Calculated properties

[a mean-field microkinetic model on RPBE//rev-vdW-DF2 (worse than guessing on published processes)] Rh deposition on the Rh(100) substrate by thermal ALD with Rh(acetylacetonate)(CO)2, O2 and H2 dosed in that order, doses: 10 Pa for 2 s then 100 Pa for 10 s then 100 Pa for 10 s, with 5 s purges, acac: acetylacetonate (remark: this model missed its lab check; the model has no sink for the precursor's carbon, so any that stays limits growth; saturation is unsure, as dense layers rebuild the surface): lower limit of the ALD temperature window (scanned from 50 to 400 °C) = 75 °C